Simulation summary

When a neutral carbon interstitial (C_i) in monoclinic NiMoB2 (P21/m) (32 atoms per supercell, pure elements as reference) is calculated with optB88-vdW (remark: doubtful: it includes the strain energy of another functional's geometry), the formation energy E_f is 3.58 eV.

When a neutral Mo-on-W antisite in Ta6WMo (I4/mmm) (32-atom cell, from the pure elements) is calculated with r²SCAN, the formation energy E_f is -0.23 eV.

We ran r2SCAN+SOC on a neutral Pt vacancy in PtPd4Se8 (R-3m) (52-atom cell, from the pure elements) (remark: doubtful: it includes the strain energy of another functional's geometry) and found that its formation energy E_f is -0.03 eV.

We ran MS1 on tetragonal NiPtCo2 (I4/mmm) and found that its net spin moment is 1.19 μB per atom.

We ran mBEEF on orthorhombic ordered Sn0.5Ge0.5Te (Cmcm) (remark: doubtful: it includes the strain energy of another functional's geometry) and found that its E_mix (ref. GeTe and SnTe, both I4/mmm) is 15.48 meV atom⁻¹.

We ran r²SCAN on a substitutional strontium impurity at the actinium site (Sr_Ac) in monoclinic BiAcK2Se4 (P2/m) (1/4 substitution) and found that its energy of substitution is 2.23 eV.

We ran HSE06 on the (010) orthorhombic NiCdF4 surface (Cmmm) (t_film = 10.4 Å) and found that its VBM depth below vacuum is 8.55 eV.

When the (110) full-Heusler BiAuSr2 surface (t_film = 13.9 Å) is calculated with HSE06, the E_surf is 0.50 J/m^2.

We ran rev-vdW-DF2 on a two-dimensional crystal of monoclinic ordered WS1.5Se0.5 (P21/m) (2 monolayers) and found that its computed direct gap E_g,dir is 1.649 eV.

When the (110) tetragonal InRu4Sc5 surface (P4/mmm) (t_film = 4.5 Å) is calculated with GGA-PBEsol, the work function is 3.57 eV.

We ran LDA on monoclinic TiZrHf3Se10 (Cm) and found that its near-Fermi-level density of states (DOS, window half-width ≈ 0.4 eV) is 0.207 states/eV per atom.

When the neutral iridium vacancy (V_Ir) in rhombohedral Ga2Ir2Ta2Zr (R-3m) (periodic cell with 28 atoms) is calculated with HSEsol, the near-Fermi-level density of states (DOS, window half-width ≈ 0.4 eV) is 0.393 states/eV per atom.